gaseous CH3NHCH2
functional: ωB97M-V//ωB97X-D3(BJ)
GS spin multiplicity: 2

gaseous RuCpEt(CO)⁺, cation of: carbonyl(cyclopentadienyl)(ethyl)ruthenium
functional: ωB97M-V//ωB97X-D3(BJ)
GS spin multiplicity: 2

gaseous InCl(OEt)⁺, cation of: chloro(ethoxo)indium
functional: ωB97M-V//ωB97X-D3(BJ)
remark: the ion is at best metastable
GS spin multiplicity: 1

gaseous Ru(chd)(CO)3, chd: 1,3-cyclohexadiene
functional: ωB97M-V//PBE0-D3(BJ)
multiplicity of the most stable spin state: 1

gaseous Co(SiH3)Cl
functional: ωB97M-V//ωB97X-D3(BJ)
GS spin multiplicity: 4

gaseous RhMeF⁺, cation of: fluoro(methyl)rhodium
functional: ωB97M-V//ωB97X-D3(BJ)
GS spin multiplicity: 3

gaseous Ru(C2Me2)(CO)3⁺, cation of: (2-butyne)tricarbonylruthenium
functional: ωB97M-V//ωB97X-D3(BJ)
GS spin multiplicity: 2

gaseous IrCp(PMe3)⁻, anion of: (cyclopentadienyl)(trimethylphosphine)iridium
functional: ωB97M-V//ωB97X-D3(BJ)
GS spin multiplicity: 2